Relaxed structures from a DFT study of As on Ge's site at the perfect screw dislocation in Ge (Fd-3m)

They can include metastable forms and reference structures, such as a clean host or a free molecule. Learned potentials proposed many of the starting structures, and made any amorphous part.

The defect in the dipole's cell (AsGe575, charge +1), relaxed in r2SCAN:
576
Lattice="21.2816 -19.7002 2.0054 20.7081 19.7002 -2.014 0 0 16.0607" pbc="T T T"
Ge 30.173 10.25 -1.003
Ge 27.839 9.478 -0.772
Ge 13.868 6.901 -0.66
Ge 13.875 9.359 -0.725
Ge 25.522 6.196 -0.561
Ge 16.191 10.204 -0.583
Ge 23.176 10.286 -0.566
Ge 25.488 13.589 -0.606
Ge 18.554 6.139 -0.489
Ge 20.868 6.983 -0.478
Ge 20.859 9.443 -0.522
Ge 16.192 12.664 -0.55
Ge 23.168 12.747 -0.514
Ge 18.505 13.507 -0.471
Ge 18.586 3.682 -0.343
Ge 18.48 15.965 -0.335
Ge 20.785 16.823 -0.312
Ge 20.721 19.278 -0.055
Ge 14.19 -0.475 0.049
Ge 16.447 0.381 -0.033
Ge 40.816 0.406 0.005
Ge 5.839 0.47 0.085
Ge 30.063 0.555 0.267
Ge 25.742 -3.667 0.412
Ge 14.115 -2.938 0.373
Ge 5.715 2.918 0.374
Ge 36.077 3.627 0.398
Ge 28.06 -2.803 0.528
Ge 33.762 2.763 0.521
Ge 8.048 3.667 0.629
Ge 11.826 -6.297 0.747
Ge 11.836 -3.877 0.668
Ge 8.046 6.146 0.732
Ge 30.459 -6.987 0.861
Ge 31.351 6.97 0.879
Ge 10.361 9.414 1.009
Ge 31.359 9.431 0.953
Ge 9.473 -6.989 1.084
Ge 10.361 6.946 1.091
Ge 32.771 -6.198 1.235
Ge 28.998 6.275 1.218
Ge 12.697 10.183 1.236
Ge 32.79 -3.715 1.305
Ge 28.989 3.853 1.299
Ge 26.678 10.288 1.287
Ge 26.675 12.757 1.348
Ge 7.065 -2.777 1.439
Ge 12.754 2.798 1.404
Ge 15.052 6.107 1.398
Ge 17.365 9.401 1.442
Ge 24.351 9.472 1.423
Ge 15.019 13.479 1.447
Ge 22.042 6.169 1.537
Ge 17.372 6.942 1.492
Ge 24.357 7.013 1.457
Ge 19.681 10.243 1.485
Ge 19.671 12.701 1.53
Ge 21.984 13.546 1.519
Ge 4.75 -3.643 1.563
Ge 35.111 -2.928 1.601
Ge 26.707 2.923 1.589
Ge 15.071 3.645 1.55
Ge 10.754 -0.569 1.673
Ge 19.76 2.859 1.701
Ge 22.066 3.709 1.677
Ge 21.951 16.003 1.664
Ge 34.988 -0.48 1.867
Ge 26.626 0.458 1.909
Ge 17.54 -0.452 2.036
Ge 24.37 -0.396 1.992
Ge 2.294 0.439 1.989
Ge 12.971 0.369 1.963
Ge 19.84 0.405 1.981
Ge 37.309 0.378 1.985
Ge 6.974 -0.342 2.116
Ge 20.042 -16.838 2.275
Ge 22.348 -15.983 2.298
Ge 22.232 -3.7 2.303
Ge 17.594 -2.909 2.278
Ge 24.537 -2.842 2.348
Ge 22.322 -13.524 2.434
Ge 19.952 -7.001 2.439
Ge 22.267 -6.157 2.449
Ge 15.287 -3.755 2.383
Ge 37.258 2.826 2.355
Ge 4.546 3.739 2.388
Ge 17.658 -12.765 2.476
Ge 24.638 -12.685 2.51
Ge 17.647 -10.303 2.528
Ge 24.634 -10.222 2.544
Ge 19.965 -9.461 2.484
Ge 15.3 -6.212 2.523
Ge 15.337 -13.605 2.568
Ge 26.95 -6.919 2.619
Ge 10.625 -2.894 2.614
Ge 12.985 -9.498 2.736
Ge 26.955 -9.382 2.684
Ge 12.988 -7.047 2.742
Ge 29.268 -3.677 2.688
Ge 32.548 3.638 2.658
Ge 29.306 -6.154 2.816
Ge 9.201 3.005 2.763
Ge 32.545 6.109 2.805
Ge 30.084 0.578 2.907
Ge 9.104 0.595 3.048
Ge 30.175 10.265 3.018
Ge 33.991 -7.063 3.234
Ge 8.3 -6.132 3.163
Ge 30.203 2.992 3.218
Ge 11.55 6.112 3.17
Ge 8.315 -3.657 3.283
Ge 11.553 3.641 3.315
Ge 27.844 7.018 3.288
Ge 13.867 9.398 3.299
Ge 27.845 9.479 3.274
As 31.627 -2.892 3.375
Ge 13.873 6.931 3.364
Ge 16.192 10.213 3.433
Ge 23.173 10.277 3.447
Ge 25.485 13.576 3.396
Ge 18.547 6.131 3.524
Ge 25.522 6.202 3.462
Ge 20.863 6.977 3.533
Ge 20.855 9.436 3.49
Ge 16.186 12.671 3.468
Ge 23.166 12.737 3.498
Ge 18.5 13.516 3.546
Ge 36.292 -3.763 3.593
Ge 3.546 -2.838 3.632
Ge 16.263 2.819 3.617
Ge 25.538 3.745 3.59
Ge 38.597 -2.91 3.695
Ge 23.235 2.895 3.707
Ge 18.575 3.671 3.668
Ge 18.473 15.975 3.686
Ge 20.779 16.827 3.709
Ge 38.54 -0.452 3.936
Ge 27.961 -0.34 3.863
Ge 3.381 -0.394 3.986
Ge 21.002 -0.42 4.02
Ge 16.308 0.372 3.988
Ge 23.285 0.441 3.99
Ge 33.988 0.37 4.008
Ge 40.841 0.404 3.99
Ge 20.697 19.28 3.989
Ge 13.989 -0.49 4.098
Ge 5.638 0.458 4.067
Ge 23.523 -16.808 4.277
Ge 18.865 -16.027 4.319
Ge 18.763 -3.731 4.303
Ge 21.068 -2.876 4.278
Ge 31.749 -0.516 4.337
Ge 18.788 -6.189 4.44
Ge 25.746 -3.646 4.415
Ge 14.112 -2.938 4.388
Ge 5.713 2.921 4.391
Ge 36.068 3.641 4.431
Ge 18.833 -13.567 4.462
Ge 25.808 -13.503 4.521
Ge 21.15 -12.721 4.452
Ge 21.14 -10.26 4.494
Ge 23.46 -9.418 4.536
Ge 16.474 -7.03 4.518
Ge 23.45 -6.956 4.482
Ge 14.166 -12.789 4.625
Ge 16.479 -9.49 4.552
Ge 25.771 -6.112 4.582
Ge 11.779 -3.689 4.644
Ge 28.064 -2.767 4.554
Ge 33.742 2.802 4.575
Ge 28.13 -12.69 4.695
Ge 14.164 -10.333 4.693
Ge 28.128 -10.232 4.71
Ge 11.781 -6.168 4.749
Ge 7.992 3.858 4.685
Ge 8.002 6.278 4.763
Ge 30.461 -6.995 4.901
Ge 31.356 6.95 4.883
Ge 30.459 -9.457 4.965
Ge 10.364 9.426 5.028
Ge 31.356 9.418 4.961
Ge 9.466 -6.968 5.111
Ge 10.357 6.965 5.099
Ge 32.814 -6.304 5.214
Ge 29.043 6.148 5.243
Ge 29.044 3.667 5.349
Ge 12.69 10.216 5.277
Ge 26.659 10.314 5.3
Ge 32.861 -3.879 5.354
Ge 7.075 -2.818 5.42
Ge 15.051 6.092 5.411
Ge 24.344 9.472 5.44
Ge 26.658 12.77 5.368
Ge 12.764 2.76 5.452
Ge 17.371 6.937 5.508
Ge 24.347 7.012 5.474
Ge 17.364 9.399 5.456
Ge 19.683 10.242 5.498
Ge 19.675 12.702 5.541
Ge 15.019 13.485 5.471
Ge 21.992 13.549 5.531
Ge 4.757 -3.663 5.564
Ge 35.138 -2.921 5.6
Ge 26.71 2.924 5.603
Ge 15.08 3.624 5.569
Ge 22.033 6.173 5.551
Ge 9.072 0.549 5.689
Ge 19.752 2.86 5.712
Ge 22.057 3.715 5.688
Ge 21.962 16.009 5.675
Ge 35.198 -0.463 5.932
Ge 26.829 0.476 5.895
Ge 17.534 -0.455 6
Ge 6.857 -0.389 5.98
Ge 24.511 -0.389 6.001
Ge 19.817 0.405 5.969
Ge 37.457 0.382 6.009
Ge 12.854 0.325 6.127
Ge 2.29 0.436 6.056
Ge 20.049 -16.843 6.285
Ge 22.355 -15.994 6.308
Ge 22.249 -3.69 6.319
Ge 17.586 -2.91 6.283
Ge 22.327 -13.534 6.447
Ge 15.282 -3.76 6.401
Ge 24.564 -2.835 6.371
Ge 37.283 2.824 6.363
Ge 4.542 3.739 6.401
Ge 17.657 -12.757 6.495
Ge 24.642 -12.693 6.526
Ge 17.649 -10.296 6.545
Ge 19.968 -9.455 6.502
Ge 19.958 -6.995 6.458
Ge 15.3 -6.218 6.529
Ge 22.275 -6.149 6.467
Ge 15.337 -13.597 6.597
Ge 24.631 -10.235 6.559
Ge 26.945 -6.956 6.63
Ge 9.202 2.873 6.63
Ge 12.979 -9.497 6.719
Ge 26.957 -9.422 6.694
Ge 12.978 -7.037 6.705
Ge 29.262 -3.67 6.684
Ge 32.506 3.641 6.715
Ge 29.268 -6.14 6.828
Ge 10.627 -3.021 6.777
Ge 32.524 6.116 6.83
Ge 31.725 -0.612 6.984
Ge 30.173 10.251 7.027
Ge 10.726 -0.612 7.062
Ge 8.278 -6.127 7.189
Ge 31.604 -3.02 7.244
Ge 11.529 6.108 7.177
Ge 27.835 7.028 7.25
Ge 33.976 -7.021 7.301
Ge 8.276 -3.658 7.332
Ge 11.513 3.635 7.298
Ge 13.871 9.368 7.303
Ge 27.839 9.479 7.256
Ge 30.197 2.88 7.383
Ge 13.866 6.908 7.368
Ge 16.189 10.207 7.447
Ge 25.488 13.589 7.425
Ge 18.554 6.14 7.542
Ge 25.522 6.195 7.468
Ge 20.858 9.443 7.508
Ge 23.176 10.286 7.464
Ge 16.189 12.668 7.483
Ge 23.167 12.747 7.517
Ge 36.283 -3.76 7.614
Ge 3.567 -2.842 7.638
Ge 16.281 2.828 7.643
Ge 25.534 3.739 7.609
Ge 20.868 6.984 7.552
Ge 18.504 13.508 7.559
Ge 38.587 -2.907 7.722
Ge 23.227 2.894 7.712
Ge 18.586 3.682 7.687
Ge 18.478 15.966 7.697
Ge 20.784 16.823 7.719
Ge 33.862 0.331 7.885
Ge 38.537 -0.455 8.008
Ge 3.521 -0.393 8.008
Ge 20.979 -0.421 8.007
Ge 27.849 -0.385 8.028
Ge 16.447 0.381 7.997
Ge 23.28 0.437 7.953
Ge 40.818 0.406 8.035
Ge 20.721 19.278 7.976
Ge 14.19 -0.474 8.079
Ge 5.839 0.47 8.115
Ge 23.516 -16.806 8.303
Ge 18.878 -16.019 8.329
Ge 18.757 -3.726 8.312
Ge 21.064 -2.875 8.287
Ge 30.061 0.56 8.33
Ge 25.749 -3.665 8.441
Ge 14.116 -2.938 8.403
Ge 5.715 2.919 8.404
Ge 36.078 3.628 8.432
Ge 18.842 -13.562 8.474
Ge 25.809 -13.503 8.545
Ge 21.155 -12.72 8.462
Ge 21.142 -10.262 8.507
Ge 16.466 -7.029 8.534
Ge 23.449 -6.962 8.499
Ge 18.781 -6.186 8.453
Ge 14.149 -12.774 8.646
Ge 16.473 -9.489 8.569
Ge 23.459 -9.421 8.55
Ge 25.769 -6.127 8.595
Ge 28.064 -2.812 8.59
Ge 33.762 2.765 8.557
Ge 14.146 -10.306 8.706
Ge 11.836 -3.876 8.698
Ge 8.048 3.668 8.66
Ge 28.123 -12.668 8.762
Ge 28.124 -10.215 8.756
Ge 11.827 -6.296 8.777
Ge 8.046 6.147 8.763
Ge 30.461 -6.976 8.905
Ge 31.35 6.972 8.91
Ge 30.461 -9.444 8.982
Ge 10.36 9.417 9.04
Ge 31.359 9.433 8.982
Ge 9.473 -6.988 9.114
Ge 10.36 6.95 9.121
Ge 28.997 6.282 9.246
Ge 32.774 -6.173 9.262
Ge 28.984 3.863 9.327
Ge 12.695 10.192 9.267
Ge 26.678 10.288 9.316
Ge 32.782 -3.696 9.373
Ge 12.753 2.799 9.434
Ge 15.05 6.111 9.426
Ge 26.675 12.757 9.378
Ge 7.064 -2.776 9.47
Ge 17.371 6.944 9.522
Ge 24.357 7.013 9.487
Ge 17.363 9.403 9.472
Ge 24.35 9.472 9.453
Ge 19.68 10.244 9.515
Ge 15.014 13.483 9.478
Ge 4.748 -3.643 9.595
Ge 35.111 -2.935 9.623
Ge 26.706 2.923 9.618
Ge 15.07 3.648 9.579
Ge 22.042 6.169 9.567
Ge 19.669 12.702 9.561
Ge 21.982 13.546 9.55
Ge 10.754 -0.568 9.704
Ge 19.76 2.859 9.731
Ge 22.066 3.709 9.706
Ge 21.947 16.002 9.697
Ge 34.993 -0.487 9.914
Ge 26.628 0.46 9.941
Ge 24.372 -0.397 10.022
Ge 2.294 0.438 10.019
Ge 12.971 0.37 9.993
Ge 19.841 0.405 10.01
Ge 37.31 0.379 10.018
Ge 17.54 -0.452 10.065
Ge 6.973 -0.342 10.146
Ge 20.043 -16.839 10.306
Ge 22.348 -15.984 10.328
Ge 22.234 -3.7 10.332
Ge 17.596 -2.909 10.307
Ge 15.288 -3.755 10.413
Ge 24.538 -2.843 10.376
Ge 37.26 2.827 10.387
Ge 4.545 3.739 10.418
Ge 22.321 -13.526 10.464
Ge 17.658 -12.764 10.507
Ge 24.636 -12.687 10.541
Ge 19.965 -9.461 10.514
Ge 19.953 -7.001 10.469
Ge 22.267 -6.157 10.479
Ge 15.337 -13.604 10.6
Ge 17.647 -10.303 10.558
Ge 24.632 -10.226 10.575
Ge 15.301 -6.212 10.553
Ge 10.625 -2.893 10.644
Ge 26.949 -9.383 10.716
Ge 26.953 -6.925 10.651
Ge 29.31 -3.656 10.722
Ge 32.547 3.644 10.693
Ge 12.986 -9.496 10.766
Ge 12.989 -7.046 10.771
Ge 29.29 -6.129 10.845
Ge 9.201 3.005 10.794
Ge 32.546 6.113 10.835
Ge 30.094 0.601 10.969
Ge 30.176 10.266 11.048
Ge 9.103 0.595 11.078
Ge 8.3 -6.131 11.193
Ge 30.196 3.01 11.247
Ge 11.55 6.112 11.199
Ge 33.984 -7.054 11.267
Ge 8.315 -3.656 11.313
Ge 11.553 3.641 11.345
Ge 27.844 7.021 11.318
Ge 13.865 9.4 11.328
Ge 27.845 9.481 11.304
Ge 31.616 -2.891 11.399
Ge 13.872 6.933 11.394
Ge 25.484 13.575 11.427
Ge 25.522 6.204 11.492
Ge 20.855 9.435 11.52
Ge 16.19 10.214 11.464
Ge 23.173 10.277 11.477
Ge 16.182 12.672 11.497
Ge 23.166 12.736 11.528
Ge 36.285 -3.759 11.626
Ge 16.263 2.82 11.646
Ge 25.537 3.747 11.619
Ge 18.547 6.132 11.554
Ge 20.863 6.977 11.563
Ge 18.496 13.516 11.578
Ge 38.591 -2.91 11.727
Ge 3.543 -2.839 11.664
Ge 23.234 2.895 11.737
Ge 18.575 3.672 11.698
Ge 18.466 15.976 11.719
Ge 20.773 16.827 11.742
Ge 27.965 -0.34 11.891
Ge 38.54 -0.453 11.968
Ge 3.379 -0.394 12.017
Ge 16.309 0.373 12.018
Ge 23.283 0.441 12.018
Ge 33.97 0.376 12.044
Ge 40.84 0.404 12.021
Ge 20.695 19.281 12.02
Ge 13.99 -0.489 12.128
Ge 21.002 -0.42 12.05
Ge 5.637 0.457 12.098
Ge 23.523 -16.809 12.307
Ge 18.866 -16.026 12.349
Ge 18.763 -3.731 12.333
Ge 21.069 -2.875 12.308
Ge 31.754 -0.565 12.329
Ge 25.738 -3.643 12.45
Ge 14.113 -2.938 12.417
Ge 5.712 2.92 12.421
Ge 18.834 -13.566 12.493
Ge 21.151 -12.721 12.482
Ge 21.14 -10.26 12.524
Ge 16.475 -7.029 12.548
Ge 23.45 -6.956 12.513
Ge 18.789 -6.189 12.47
Ge 36.07 3.648 12.46
Ge 25.807 -13.505 12.551
Ge 16.48 -9.488 12.583
Ge 23.459 -9.418 12.566
Ge 25.769 -6.11 12.609
Ge 28.052 -2.776 12.561
Ge 33.752 2.804 12.603
Ge 14.167 -12.786 12.656
Ge 28.128 -12.691 12.725
Ge 14.165 -10.33 12.723
Ge 28.128 -10.233 12.738
Ge 11.78 -3.688 12.674
Ge 7.992 3.856 12.716
Ge 11.782 -6.167 12.779
Ge 8.001 6.276 12.793
Ge 30.465 -6.991 12.92
Ge 31.357 6.953 12.913
Ge 30.456 -9.452 12.994
Ge 31.357 9.419 12.991
Ge 9.467 -6.968 13.141
Ge 10.356 6.962 13.129
Ge 10.365 9.423 13.054
Ge 32.818 -6.299 13.259
Ge 32.836 -3.879 13.344
Ge 29.042 6.154 13.274
Ge 12.692 10.207 13.314
Ge 26.66 10.313 13.331
Ge 29.041 3.676 13.378
Ge 15.051 6.091 13.44
Ge 26.658 12.769 13.398
Ge 7.074 -2.819 13.45
Ge 12.764 2.759 13.482
Ge 17.37 6.936 13.538
Ge 24.348 7.012 13.505
Ge 17.365 9.398 13.485
Ge 24.345 9.472 13.471
Ge 19.683 10.241 13.528
Ge 15.017 13.482 13.504
Ge 4.755 -3.664 13.595
Ge 35.111 -2.936 13.633
Ge 26.708 2.927 13.632
Ge 15.08 3.623 13.599
Ge 22.033 6.173 13.581
Ge 19.675 12.702 13.571
Ge 21.991 13.549 13.561
Ge 9.072 0.548 13.719
Ge 19.752 2.86 13.742
Ge 22.057 3.715 13.718
Ge 21.961 16.009 13.705
Ge 26.824 0.48 13.914
Ge 17.534 -0.455 14.031
Ge 35.191 -0.473 13.955
Ge 6.857 -0.39 14.01
Ge 24.508 -0.387 14.03
Ge 19.817 0.405 13.999
Ge 37.448 0.38 14.038
Ge 2.288 0.436 14.088
Ge 12.854 0.324 14.158
Ge 20.049 -16.843 14.315
Ge 22.355 -15.994 14.338
Ge 17.586 -2.91 14.313
Ge 15.282 -3.76 14.431
Ge 22.245 -3.689 14.353
Ge 24.557 -2.833 14.4
Ge 37.282 2.823 14.391
Ge 4.541 3.738 14.431
Ge 22.327 -13.534 14.477
Ge 17.66 -12.753 14.526
Ge 19.969 -9.453 14.533
Ge 19.959 -6.994 14.489
Ge 22.275 -6.148 14.496
Ge 15.341 -13.592 14.627
Ge 24.642 -12.693 14.555
Ge 17.651 -10.294 14.576
Ge 24.631 -10.235 14.588
Ge 15.3 -6.218 14.56
Ge 12.979 -9.496 14.75
Ge 26.957 -9.422 14.722
Ge 12.979 -7.036 14.735
Ge 26.946 -6.956 14.655
Ge 29.262 -3.668 14.693
Ge 9.202 2.872 14.661
Ge 32.51 3.643 14.738
Ge 29.269 -6.138 14.847
Ge 10.627 -3.022 14.808
Ge 32.525 6.117 14.86
Ge 31.722 -0.604 14.968
Ge 10.726 -0.613 15.093
Ge 8.279 -6.128 15.219
Ge 11.53 6.106 15.207
Ge 33.98 -7.033 15.327
Ge 31.604 -3.011 15.255
Ge 11.512 3.632 15.328
Ge 27.836 7.027 15.284
Ge 8.276 -3.658 15.362
Ge 30.199 2.885 15.407
Ge 36.27 -3.762 15.637
Ge 25.534 3.739 15.639
Ge 3.567 -2.842 15.668
Ge 16.281 2.827 15.674
Ge 23.226 2.894 15.743
Ge 38.578 -2.908 15.758
Ge 33.851 0.331 15.9
Ge 38.534 -0.455 16.034
Ge 3.521 -0.394 16.038
Ge 20.978 -0.42 16.039
Ge 27.843 -0.376 16.048
Ge 23.278 0.438 15.983
Ge 23.516 -16.807 16.333
Ge 18.754 -3.726 16.344
Ge 21.06 -2.874 16.319
Ge 18.877 -16.019 16.359
Ge 18.842 -13.562 16.504
Ge 21.156 -12.719 16.493
Ge 21.143 -10.261 16.538
Ge 23.448 -6.961 16.529
Ge 18.78 -6.185 16.484
Ge 25.809 -13.504 16.575
Ge 16.473 -9.489 16.599
Ge 23.461 -9.421 16.58
Ge 16.465 -7.029 16.565
Ge 25.77 -6.128 16.62
Ge 14.15 -12.773 16.675
Ge 14.146 -10.305 16.737
Ge 28.123 -12.671 16.792
Ge 28.124 -10.217 16.783
Ge 30.461 -9.453 17.01
